First-principles data

compound & system & functional & remark & result \\
\hline
reaction Mo(CH2CHCH2)Cp(CO)2* + O* → Mo(CH2CHCH2)Cp(CO)* + CO2* on Mo(110) & - & r²SCAN+rVV10//rev-vdW-DF2 & the same calculation in rev-vdW-DF2 missed its lab check & reaction barrier referenced to the separately adsorbed reactants 1.96 eV \\
Ba-doped polar orthorhombic Hf$_{0.5}$Zr$_{0.5}$O$_2$ (Pca2₁) with Ba on 3.12% of cation sites and charge-compensating vacancies on 1.56% of O sites & (001) film at -1% biaxial strain, one quasi-random Zr16Hf15BaO63 cell, single domain, axis 1 the long one and 3 along the polarization as counted from fluorite & LDA & not checked against measurements & elastic constant C$_{11}$ 422 GPa; elastic constant C$_{22}$ 369 GPa; elastic constant C$_{33}$ 377 GPa; elastic constant C$_{23}$ 130 GPa; elastic constant C$_{13}$ 136 GPa; elastic constant C$_{12}$ 177 GPa \\
an isolated pair of neutral Cr and Rh atoms & lowest electronic state found, head-on collision, by centre-of-mass energy & scalar-relativistic ωB97M-V & not checked against measurements & distance of closest approach at 1000 eV 0.597 Å; distance of closest approach at 3000 eV 0.4157 Å \\
NH at the S site of a free-standing CdI2-type (1T) SnS$_2$ monolayer & - & HSE06 & a lower bound, as the guest's own compounds aren't counted; not checked against measurements & formation energy of the neutral defect under Sn-rich conditions, with N from N$_2$ gas and H from H$_2$ gas -0.23 eV; formation energy of the neutral defect under S-rich conditions, with N from N$_2$ gas and H from H$_2$ gas 0.45 eV \\
an isolated pair of neutral Li and Cd atoms & lowest electronic state found, relative to the separate atoms & scalar-relativistic MP2 & not checked against measurements & interaction energy ΔE$_{int}$ at 1.4 Å 7.700 eV; interaction energy ΔE$_{int}$ at 1.5 Å 5.644 eV; interaction energy ΔE$_{int}$ at 1.6 Å 4.175 eV; interaction energy ΔE$_{int}$ at 1.8 Å 2.331 eV; interaction energy ΔE$_{int}$ at 2 Å 1.218 eV; interaction energy ΔE$_{int}$ at 2.2 Å 0.601 eV \\
second transition state in the aqueous cleavage of the Ge-O bond of Ge(OH)3-OSiH3 (a cluster model of SiGe's oxide) by H2SO4 & 3 further explicit waters, etchant at 1 mol/L, its parts already together, associative path; at this point: H transfer & B3LYP-D4/C-PCM & - & length of the Ge–O bond to the leaving group 1.933 Å; imaginary frequency magnitude 519 cm-1 \\
an isolated pair of neutral N and Ta atoms & lowest electronic state found, positive if the Ta end is positive & scalar-relativistic r²SCAN & - & dipole moment μ at an interatomic distance of 0.5 Å -1.12 D; dipole moment μ at an interatomic distance of 0.6 Å -0.59 D; dipole moment μ at an interatomic distance of 0.7 Å -1.32 D; dipole moment μ at an interatomic distance of 0.8 Å -3.68 D; dipole moment μ at an interatomic distance of 0.9 Å 0.05 D; dipole moment μ at an interatomic distance of 1 Å -1.92 D \\
neutral Ca atom interacting with a neutral As atom in vacuum & lowest electronic state found & scalar-relativistic r²SCAN & - & energy of the HOMO with the atoms 1.8 Å apart -3.74 eV; energy of the HOMO with the atoms 2 Å apart -3.93 eV; energy of the HOMO with the atoms 2.2 Å apart -3.55 eV; energy of the HOMO with the atoms 2.4 Å apart -3.76 eV \\
neutral Y atom interacting with a neutral W atom in vacuum & lowest electronic state found, classical scattering by the repulsive part of the potential, by centre-of-mass energy & scalar-relativistic CCSD(T) & not checked against measurements; less sure, as one determinant describes the pair poorly & transport cross section at 100 eV 4.89 Å²; transport cross section at 300 eV 3.23 Å²; transport cross section at 1000 eV 1.86 Å² \\
β-Si3N4(0001) with 6.0 NH2 and 6.0 NH per nm² & reaction N-H* + SiH(NMe2)3 → N-Si(NMe2)3* + H2 (first ligand exchange), 1.50 nm² cell & ωB97M-V//r²SCAN+rVV10 with a CCSD(T) cluster correction & r2SCAN+rVV10 missed its lab check on barriers; includes a rearrangement after desorption & overall barrier height, largest energy difference between any state and a later, higher one, counting desorption 2.18 eV \\
clean W(110) surface & reaction C2H5S* → C2H4 + SH* at a full inhibitor layer of diethyl sulfide (bound by Et2S → C2H5S* + C2H5*; 2.7 per nm²), 1.48 nm² cell & transition-state theory on rev-vdW-DF2//r²SCAN+rVV10 & r2SCAN+rVV10 missed its lab check on layers' densities and losses; a higher saddle may lie on the way; with estimated vibrations & log10 of the forward reaction rate constant in s⁻¹, T = 250 °C 0.4 \\
theta-Al$_2$O$_3$ & missing aluminum atom (VAl), in its lowest form at each charge & DD-r²SCAN & a doubtful state; not checked against measurements & charge-state -3 relaxation volume, Fermi level pinned to the valence band edge -1.1 Å3; relaxation volume in charge state -3 with the Fermi level at the conduction band minimum -22.8 Å3; linear strain dependence of the formation energy under in-plane biaxial tension on (001), defect charge -3, Fermi level pinned at the valence band edge 236 meV/%; dE^f/dε under [100] uniaxial tension, charge state -3, E$_F$ = E$_V$ -26 meV/% \\